Crystal & Space group & System & Method & Result \\
\hline
WCrGe₂Si₂ & Amm2 & (100) in-plane biaxial strain of -2% & r2SCAN meta-GGA & E_strain 17.83 meV per atom; mean biaxial stress (tension positive) -11.11 GPa \\
EuZrS₂F₂ & P4mm & - & SevenNet-0 (machine-learned potential) & bulk modulus K 102 GPa \\
RuWO₅ & Amm2 & - & DFT (PBEsol) & volume per atom 12.8 Å^3/atom \\
LuBiAl₂O₆ & R3 & (0001) in-plane biaxial strain of -2.4% & DFT (PBE) & electron effective mass 0.46 m_e \\
ZrNF (zirconium nitride fluoride) & F-43m & - & rSCAN & volume per atom 11.5 Å^3/atom \\
MnCrNiO4 & Cmcm & - & PBE+U & volume per atom 12.0 Å^3/atom \\
ordered Mg₀.₄Zn₀.₆O & R3m & pressure: 1.5 GPa & DFT (PBEsol) & a-axis lattice constant 3.221 Å; cell length c 39.16 Å; ρ_calc 4.598 g/cm³; mean nearest-neighbor separation 1.963 Å; minimum first-shell coordination distance d_min of Zn 1.964 Å; longest Zn–X distance (X = first-shell neighbor) 1.978 Å \\
Li₂GeWO₆ & P4/m & - & revPBE & volume per atom 10.7 Å^3/atom \\